Simulation summary

* Ta2NbC3 (space group P63/mmc): r2SCAN volumetric mass density 12.19 g cm⁻³, energy relative to the most stable decomposition products 14 meV atom⁻¹, cohesive energy (E$_{coh}$) 8.20 eV atom⁻¹, Fermi-level density of states 0.34 per eV per atom
* LiInTe2 (space group Pna21): r2SCAN volumetric mass density 4.67 g cm⁻³, energy relative to the most stable decomposition products -36 meV atom⁻¹, cohesive energy (E$_{coh}$) 2.91 eV atom⁻¹ [experiment: LiInTe2 (tetragonal, I-42d): density 4.87 g/cm³]
* TbHoIn$_{2}$O$_{6}$ (space group Pmc2$_{1}$): r2SCAN volumetric mass density 8.36 g cm⁻³, energy relative to the most stable decomposition products 41 meV atom⁻¹
* LaNi (space group Cmcm): r2SCAN volumetric mass density 7.22 g cm⁻³, energy relative to the most stable decomposition products -15 meV atom⁻¹, cohesive energy (E$_{coh}$) 4.56 eV atom⁻¹, Fermi-level density of states 0.79 per eV per atom
* ordered MnGe$_{0.25}$Si$_{0.75}$ (space group R3): r2SCAN volumetric mass density 6.40 g cm⁻³, energy relative to the most stable decomposition products 70 meV atom⁻¹, cohesive energy (E$_{coh}$) 4.09 eV atom⁻¹, Fermi-level density of states 0.29 per eV per atom
* half-Heusler ZrNiBi: r2SCAN volumetric mass density 9.81 g cm⁻³, energy relative to the most stable decomposition products 88 meV atom⁻¹, cohesive energy (E$_{coh}$) 4.58 eV atom⁻¹, Fermi-level density of states 0.65 per eV per atom
* Hf5Nb2C6O2 (space group R-3m): r2SCAN volumetric mass density 10.82 g cm⁻³, energy relative to the most stable decomposition products 73 meV atom⁻¹, cohesive energy (E$_{coh}$) 7.85 eV atom⁻¹, Fermi-level density of states 0.19 per eV per atom
* Ta$_{2}$W$_{3}$Zn (space group P4/nmm): r2SCAN volumetric mass density 16.50 g cm⁻³, cohesive energy (E$_{coh}$) 6.86 eV atom⁻¹, Fermi-level density of states 0.589 per eV per atom
* ordered GaTe$_{0.25}$Se$_{0.75}$ (space group P3m1): vdW-DF-cx volumetric mass density 5.15 g cm⁻³, energy relative to the most stable decomposition products 23 meV atom⁻¹
* Cs$_{2}$Sc$_{15}$In$_{14}$Te$_{31}$ (space group R3): r2SCAN+rVV10 volumetric mass density 5.63 g cm⁻³, energy relative to the most stable decomposition products 55 meV atom⁻¹, cohesive energy (E$_{coh}$) 3.91 eV atom⁻¹, Fermi-level density of states 0.03 per eV per atom
* L12 CrPt$_{3}$ (space group Pm-3m): r2SCAN volumetric mass density 17.85 g cm⁻³, energy relative to the most stable decomposition products -9 meV atom⁻¹, cohesive energy (E$_{coh}$) 5.47 eV atom⁻¹, Fermi-level density of states 1.24 per eV per atom
* RhPdGa$_{2}$ (space group P4/mmm): r2SCAN volumetric mass density 10.30 g cm⁻³, energy relative to the most stable decomposition products 82 meV atom⁻¹, cohesive energy (E$_{coh}$) 4.40 eV atom⁻¹, Fermi-level density of states 0.47 per eV per atom
* AgTaF$_{8}$ (space group Pbcn): r2SCAN+rVV10 volumetric mass density 5.67 g cm⁻³, energy relative to the most stable decomposition products 28 meV atom⁻¹, cohesive energy (E$_{coh}$) 4.40 eV atom⁻¹
* titania (space group Cmcm): r2SCAN volumetric mass density 3.72 g cm⁻³, cohesive energy (E$_{coh}$) 6.77 eV atom⁻¹ [experiment: TiO2 (phase not stated): density 4.25 g/cm³ (theoretical density), cohesive energy 6.59 eV per atom (atomization enthalpy at 298 K, from measured heats, thermochemical cycle)]
* Hf$_{2}$TiVTe$_{2}$ (space group P4mm): r2SCAN+D4 volumetric mass density 8.59 g cm⁻³, energy relative to the most stable decomposition products 89 meV atom⁻¹, Fermi-level density of states 0.31 per eV per atom
* K$_{4}$SnSe$_{4}$ (space group Pnma): r2SCAN volumetric mass density 3.10 g cm⁻³, energy relative to the most stable decomposition products -35 meV atom⁻¹, cohesive energy (E$_{coh}$) 3.08 eV atom⁻¹ [experiment: K4SnSe4 (orthorhombic): density 3.13 g/cm³ (single crystal, calculated from X-ray cell)]
* La$_{2}$AgPd$_{5}$S$_{8}$ (space group Pmmm): PBEsol volumetric mass density 6.39 g cm⁻³, Fermi-level density of states 0.29 per eV per atom
* CsC$_{7}$Bi$_{3}$ (space group Pc): r2SCAN volumetric mass density 5.73 g cm⁻³, energy relative to the most stable decomposition products 35 meV atom⁻¹, cohesive energy (E$_{coh}$) 5.60 eV atom⁻¹, Fermi-level density of states 0.20 per eV per atom
* V5W4S (space group Cmcm): r2SCAN volumetric mass density 11.93 g cm⁻³, energy relative to the most stable decomposition products 70 meV atom⁻¹, cohesive energy (E$_{coh}$) 6.08 eV atom⁻¹, Fermi-level density of states 0.46 per eV per atom
* CsZnI3 (space group Cmc21): r2SCAN+rVV10 volumetric mass density 4.61 g cm⁻³, energy relative to the most stable decomposition products 2 meV atom⁻¹, cohesive energy (E$_{coh}$) 2.52 eV atom⁻¹
* NaSr$_{2}$InAs$_{2}$Te (space group C2/m): r2SCAN+rVV10 volumetric mass density 4.74 g cm⁻³, energy relative to the most stable decomposition products 14 meV atom⁻¹, cohesive energy (E$_{coh}$) 3.52 eV atom⁻¹
* monoclinic BIT: r2SCAN volumetric mass density 7.94 g cm⁻³, energy relative to the most stable decomposition products -17 meV atom⁻¹, cohesive energy (E$_{coh}$) 5.30 eV atom⁻¹ [experiment: Bi4Ti3O12 (phase not stated): density 7.85 g/cm³ (298 K, orthorhombic crystals)]
* SiC (space group Pbam): r2SCAN volumetric mass density 3.16 g cm⁻³, cohesive energy (E$_{coh}$) 6.38 eV atom⁻¹ [experiment: SiC (phase not stated): density 3.22 g/cm³ (whisker); SiC (zincblende, F-43m): cohesive energy 6.37 eV per atom]
* MgVSi2O6 (space group P21/c): r2SCAN+U volumetric mass density 3.53 g cm⁻³, energy relative to the most stable decomposition products 14 meV atom⁻¹